First-principles data

Calculations on a neutral potassium monovacancy in potassium titanium ruthenium oxide (K2TiRuO6) (space group Fm-3m, cubic) (40-atom supercell, referenced to the pure elements) with r2SCAN yield a formation energy of 4.23 eV. With vdW-DF2, we obtain for a neutral phosphorus monovacancy (site 3 of 5) in AlB5P5As (space group Pm, monoclinic) (24-atom supercell, referenced to the pure elements) (remark: doubtful: it includes the strain energy of another functional's geometry) a formation energy of 4.58 eV. With HSE06, we obtain for a neutral Bi-on-Ge antisite in Y4GeBi2Te (space group P2/m) (32-atom cell, from the pure elements) (remark: doubtful: it includes the strain energy of another functional's geometry) a formation energy of -0.53 eV. Calculations on a neutral silver monovacancy (site 2 of 7) in intermetallic Ag14GaSn (space group Amm2, orthorhombic) (32-atom supercell, referenced to the pure elements) with LDA (remark: doubtful: it includes the strain energy of another functional's geometry) yield a formation energy of 1.31 eV. Calculations on a neutral Cu vacancy in CaCu4In8 (space group C2/m) (26-atom cell, from the pure elements) with SevenNet-l3i5 (machine-learned potential) yield a formation energy of -0.14 eV. Calculations on neutral boron at an interstitial site in intermetallic Ti3Ir (space group Fm-3m, cubic) (supercell size: 32 atoms, chemical potential limit: Ir-rich) with r2SCAN yield a formation energy of 0.41 eV. Calculations on a neutral Au vacancy in Y2Au2In (space group P4/mbm) (30-atom cell, from the pure elements) with PET-MAD-S 1.6 (machine-learned potential) yield a formation energy of 1.67 eV. With r2SCAN, we obtain for a neutral iron-on-manganese antisite defect in manganese iron boride (MnFeB2) (space group Amm2, orthorhombic) (24-atom supercell, referenced to the pure elements) a formation energy of 0.51 eV. Calculations on a neutral Zn vacancy (next to 3 Al and 9 Zn) in Zn4Al3 (space group P63/m) (28-atom cell, Al-rich) with LDA (remark: doubtful: it includes the strain energy of another functional's geometry) yield a formation energy of 0.31 eV. With r2SCAN, we obtain for a neutral indium monovacancy in indium gallium aluminum antimonide (InGa2AlSb4) (space group I-4, tetragonal) (32-atom supercell, referenced to the pure elements) a formation energy of 2.75 eV. With PBEsol, we obtain for a neutral iridium-on-copper antisite defect in intermetallic Sc2IrCu (space group P4/mmm, tetragonal) (32-atom supercell, referenced to the pure elements) a formation energy of -1.49 eV. With PET-OMat-S (machine-learned potential), we obtain for neutral hydrogen at an interstitial site in intermetallic Y4RuIr2 (space group R-3m, rhombohedral) (28-atom supercell, referenced to the pure elements) a formation energy of -0.56 eV.